Simulation summary

Calculations on tetragonal Rb₅KSOTe [P4mm, no. 99] with SevenNet-l3i5 (machine-learned potential) yield a lowest optical phonon at the zone centre (negative if imaginary) of 22.79 cm⁻¹. Calculations on tetragonal Ti₄IrPd [P4/mmm, no. 123] with PBEsol yield a lowest optical phonon at the zone centre (negative if imaginary) of 96.49 cm⁻¹.